Simulation summary

gaseous WPhCl5 (name: pentachloro(phenyl)tungsten) was studied in G0W0@ωB97X-D3(BJ)//ωB97X-D3(BJ) (remark: not checked against measurements), where its ionization energy of occupied level 25, counted from the highest, degenerate levels grouped equals 25.7 eV and its ionization energy of occupied level 26, counted from the highest, degenerate levels grouped equals 26.5 eV.

SiH3CH3 adsorbed on Si-terminated Mo5Si3(110) was studied in RPBE//rev-vdW-DF2 (remark: the same calculation in rev-vdW-DF2 missed its lab check on binding energies; some starts fell apart, so it may be short-lived), where its Gibbs adsorption energy within the harmonic approximation at 200 °C and 10 Pa equals 0.71 eV, its Gibbs adsorption energy within the harmonic approximation at 300 °C and 10 Pa equals 0.96 eV and its Gibbs adsorption energy within the harmonic approximation at 400 °C and 10 Pa equals 1.21 eV.

an O vacancy with 2 La in place of 2 Hf beside it near the interface of amorphous HfO2 on monolayer MoS2 (1.1 Å into the a-HfO₂ from interface 1) was studied in HSE06+D3(BJ) (remark: one site in one model; the defect moves or rebonds away from this site; this method missed its lab check), where its Fermi contact coupling of 17O at the atom carrying the most spin, charge state +1 equals -110.3 MHz.

The reaction Mg(PF3)* + 2 Cl* → Mg vacancy + MgCl2(PF3)(g) at a top Mg atom (originally bonded to 5 Cl) on (101̄4) surface of MgCl₂ (cell area 1.56 nm²) was studied in rev-vdW-DF2//r²SCAN+rVV10 (remark: not checked against measurements), where its desorption energy of the volatile etch product equals 3.13 eV.

the aqueous-phase hydrolysis of the Hf-O linkage by water in the Hf(OH)₃-OHf(OH)₃ cluster representing HfO₂ (hydrolysis pathway, in pure water, 2 extra water molecules treated explicitly) was studied in PBE0-D3(BJ)/SMD//B3LYP-D4 (remark: this method missed its lab check; the metal has fewer neighbors than in many solids, so may react far more easily than its film; the metal may hold too few waters; ωB97M-V's barriers on metals are below measured ones; forms with a further bridge, which can be much lower, were left out), where its Gibbs free energy of activation ΔG‡ at 25 °C for the greatest climb from the reactants or any previously reached minimum equals 44.7 kJ/mol and its log10 of the pseudo-first-order Eyring rate constant per bond in s⁻¹ at 25 °C in pure water equals 5.0.

Within r²SCAN+rVV10, the band of the rock of CH3 bonded to Si (mixed with the antisymmetric Si-C stretch of CH3 bonded to Si; the 3rd highest in wavenumber of 3 such; 2 modes per cell) at the reacting site after the step SiMe3(NMe2) → SiMe3* + NMe2* on bare Ge(100), with buckled dimers (p(2×2)) (1.3 nm² cell) (remark: the product may have lower forms) is found to have an intensity-weighted band center in the harmonic approximation of 688 cm-1 and a harmonic frequency with H replaced by D of 527 cm-1.

the reaction MoO2(acac)2* → MoO2(CH3C(O)CC(CH3)O)(acac)* + H* on Mo(110) precovered with 4.6 NH per nm² (1.75 nm² cell, acac: acetylacetonate) was studied in harmonic transition-state theory on r²SCAN+rVV10//rev-vdW-DF2 (remark: the same calculation in rev-vdW-DF2 missed its lab check on clean surfaces' barriers; may be too fast, as any rise to the separated fragments isn't counted), where its log₁₀ of the forward rate constant kf (s⁻¹) at 200 °C equals 7.3, its log₁₀ of the forward rate constant kf (s⁻¹) at 300 °C equals 8.3, its log₁₀ of the forward rate constant kf (s⁻¹) at 400 °C equals 9.1 and its log10 of the reactive sticking probability at 300 °C, assuming no blocking by the layer equals 0.0.

B on Be's site in wurtzite BeO (P63mc) (charge -3, C1 symmetry, local vibrational mode: the only one, mainly a stretch of O-B) was studied in HSE06 at r²SCAN's lattice (remark: its lab check passed, but had no case like this), where its harm. freq. equals 1317 cm-1.